Computed values

1. AsCoTa4 [P4/mcc]: r2SCAN meta-GGA CIELAB lightness L* 79, a* (CIELAB colour) 0.00, CIE b* 0.00, C* 0.00
2. Ca5AgGa4 [P4/mmm]: r2SCAN meta-GGA Bader volume averaged over Ca sites 14.9 Å³, Bader volume averaged over Ag sites 34.6 Å³, Bader volume averaged over Ga sites 33.8 Å³
3. AlCMn2 [R3m]: r2SCAN meta-GGA mean imaginary part of the interband dielectric function from 800 to 2500 nm 29
4. BeIBr [Ima2]: r2SCAN+rVV10 Bader volume averaged over Be sites 2.3 Å³, Bader volume averaged over I sites 49.5 Å³, Bader volume averaged over Br sites 40.5 Å³
5. RhF3 [Cmc21]: r2SCAN meta-GGA electron density-of-states effective mass 3.0 m0, effective conduction band density of states (300 K) 1.3e+20 cm⁻³, energy distance from the lowest conduction band to the next 0.00 eV, valence-band hole effective mass 4.7 m0, hole DOS mass mdh 7.1 m0, valence-band effective DOS at 300 K 4.8e+20 cm⁻³
6. Ir6NbW [P-6m2]: r2SCAN meta-GGA Nb-4d N(EF) per eV per Nb atom 0.21, W-5d N(EF) per eV per W atom 0.43, Ir-5d N(EF) per eV per Ir atom 0.43
7. Rh2Sn4Y3 [C2/m]: r2SCAN meta-GGA Sn 5p orbital occupancy per atom 2.8, EF-referenced center of mass of the occupied Sn 5p partial DOS -2.82 eV
8. F17Mn12O7 [P1]: r2SCAN+U electron density-of-states effective mass 5.8 m0, effective conduction band density of states (300 K) 3.5e+20 cm⁻³, energy difference from the first conduction band to the next with the same spin 0.12 eV, valence-band hole effective mass 2.3 m0, hole DOS mass mdh 4.6 m0, valence-band effective DOS at 300 K 2.4e+20 cm⁻³
9. CrIrP2Sr [I-4m2]: r2SCAN meta-GGA largest on-site spin moment (sphere-integrated) 2.42 μB
10. C4H16CaCl2N8O4 [P21/c]: r2SCAN+rVV10 me* along b 0.69 m0, electron effective mass in a direction tilted 3 degrees from the c axis 0.89 m0, mn* at 3° to the bc-plane normal 2.2 m0
11. La2NiIr [P21/m]: r2SCAN meta-GGA La 5d orbital occupancy per atom 2.2, EF-referenced center of mass of the occupied La 5d partial DOS -2.36 eV, La 4f orbital occupancy per atom 0.2, EF-referenced center of mass of the occupied La 4f partial DOS -1.83 eV, Ni 3d orbital occupancy per atom 8.9, EF-referenced center of mass of the occupied Ni 3d partial DOS -1.57 eV
12. FeK2O6Pt2 [C2/m]: HSE06 hybrid DFT computed band-gap energy 1.72 eV